Relaxed structures from a DFT study of one Zr atom on free-standing monolayer 1H-WS2 with O in place of one S of the upper face

They can include metastable forms and reference structures, such as a clean host or a free molecule. Learned potentials proposed many of the starting structures, and made any amorphous part.

A slab (OS53W27Zr, net moment 2 μB), relaxed in r2SCAN+rVV10:
82
Lattice="14.2655 8.2362 0 -14.2655 8.2362 0 0 0 17" pbc="T T F"
S -0.002 0.424 6.683
S -1.624 2.942 6.946
S 1.622 2.942 6.946
S -3.428 10.847 6.943
S 3.426 10.847 6.941
S -4.729 2.78 7.024
S 4.727 2.78 7.024
S -9.478 5.477 7.04
S -6.349 5.489 7.038
S 6.347 5.489 7.038
S 9.477 5.477 7.041
S -3.196 5.567 7.029
S -0.001 5.611 7.016
S 3.194 5.567 7.028
S -7.968 8.235 7.04
S -4.844 8.202 7.05
S 4.843 8.201 7.048
S 7.967 8.234 7.04
S -11.105 8.29 6.993
S 11.102 8.29 6.994
S -6.444 10.962 7.039
S 6.442 10.962 7.038
S -1.673 13.636 7.047
S 1.671 13.636 7.046
S -1.613 8.278 7.066
S 1.61 8.278 7.065
S -0.002 10.977 7.077
W -1.572 1.135 8.472
W 1.57 1.134 8.472
W -0.001 3.772 8.54
Zr -0.001 15.286 8.47
W -6.289 3.668 8.608
W -3.166 3.746 8.583
W 3.164 3.746 8.583
W 6.287 3.668 8.608
W -7.928 6.401 8.606
W -4.796 6.402 8.616
W 4.794 6.402 8.615
W 7.925 6.401 8.606
W -11.055 6.457 8.575
W -1.609 6.457 8.605
W 1.607 6.457 8.605
W 11.053 6.457 8.576
W -6.415 9.142 8.617
W -3.286 9.105 8.63
W -0.001 9.137 8.635
W 3.284 9.105 8.628
W 6.413 9.142 8.616
W -9.561 9.182 8.584
W 9.559 9.182 8.584
W -2.076 11.632 8.635
W 2.074 11.632 8.633
W -4.878 11.848 8.616
W 4.876 11.848 8.614
W -0.001 12.826 8.633
O -0.002 0.462 9.648
S -1.562 2.849 10.124
S 1.56 2.849 10.124
S -0.001 5.546 10.15
S -11.207 8.31 10.099
S 11.204 8.311 10.099
S -1.679 13.677 10.148
S 1.678 13.675 10.147
S -4.7 2.766 10.16
S 4.697 2.766 10.16
S -9.501 5.501 10.156
S -6.355 5.484 10.184
S -3.181 5.532 10.178
S 3.179 5.532 10.177
S 6.353 5.485 10.185
S 9.499 5.502 10.157
S -8.002 8.238 10.168
S -4.855 8.193 10.197
S -1.615 8.249 10.185
S 1.614 8.25 10.184
S 4.852 8.193 10.195
S 7.999 8.238 10.168
S -6.454 10.967 10.191
S 0.001 10.976 10.205
S 6.452 10.967 10.189
S -3.441 10.853 10.317
S 3.439 10.853 10.315
